Computed values

GGA-PBE predicts that a sheet of BiSbIBr5 has an average nearest-neighbor distance of 2.877 Å, a thickness between the outermost atoms of 3.556 Å, an a-axis lattice constant of 7.298 Å, a b-axis lattice constant of 7.405 Å, an average distance from I to its 2 nearest neighbors of 3.069 Å and an average distance from Br to its 2 nearest neighbors of 2.881 Å.

GGA-PBEsol predicts that a (100) slab of PdNiSi₂ (Pmn2₁) (film thickness 10.2 Å) has an average nearest-neighbor distance of 2.297 Å, a film thickness (nucleus to nucleus) of 8.384 Å and a separation of the closest pair of atoms of 2.204 Å.

PBE+D3(BJ) gives a two-dimensional structure of HfSSe (P3m1) (1L) an average nearest-neighbor distance of 2.589 Å, a thickness between the outermost atoms of 3.041 Å and an a-axis lattice constant of 3.673 Å.

r2SCAN meta-GGA predicts that the (010) surface of CaPtGa (Pnma) (6.6 Å film) has an average nearest-neighbor distance of 2.652 Å, a film thickness (nucleus to nucleus) of 4.354 Å and a separation of the closest pair of atoms of 2.519 Å.

GGA-PBEsol predicts that a (112̄0) slab of HgSrBaAs₂ (P3m1) (film thickness 6.9 Å) has an average nearest-neighbor distance of 2.867 Å, a film thickness (nucleus to nucleus) of 6.034 Å and a separation of the closest pair of atoms of 2.521 Å.

GGA-PBE gives a (110) slab of anatase-type zirconium(IV) oxide (I4₁/amd) (film thickness 4.3 Å) an average nearest-neighbor distance of 1.977 Å, a film thickness (nucleus to nucleus) of 2.943 Å and a separation of the closest pair of atoms of 1.938 Å.

GGA-PBEsol predicts that a (010) slab of Ta₂AgLiTe₆ (C2/m) (film thickness 5.5 Å) has an average nearest-neighbor distance of 2.699 Å, a film thickness (nucleus to nucleus) of 4.502 Å and a separation of the closest pair of atoms of 2.547 Å.

GGA-PBE gives a (010) slab of platinum digermanide (Pnnm) (film thickness 15.7 Å) an average nearest-neighbor distance of 2.513 Å, a film thickness (nucleus to nucleus) of 13.97 Å and a separation of the closest pair of atoms of 2.472 Å.

GGA-PBE predicts that the (100) surface of Pb5S3Se2 (Imm2) (8.6 Å film) has an average nearest-neighbor distance of 2.784 Å, a film thickness (nucleus to nucleus) of 6.492 Å and a separation of the closest pair of atoms of 2.756 Å.

GGA-PBEsol gives a (010) slab of rammelsbergite (nickel diarsenide) (Pnnm) (film thickness 14.4 Å) an average nearest-neighbor distance of 2.310 Å, a film thickness (nucleus to nucleus) of 13.05 Å and a separation of the closest pair of atoms of 2.270 Å.

r2SCAN meta-GGA predicts that the (111) surface of cubic BaCl2 (Fm-3m) (4.2 Å film) has an average nearest-neighbor distance of 3.194 Å, a film thickness (nucleus to nucleus) of 2.228 Å and a separation of the closest pair of atoms of 3.194 Å.

r2SCAN meta-GGA predicts that the (001) surface of NaSb (P21/c) (16.4 Å film) has an average nearest-neighbor distance of 3.038 Å, a film thickness (nucleus to nucleus) of 15.19 Å and a separation of the closest pair of atoms of 2.858 Å.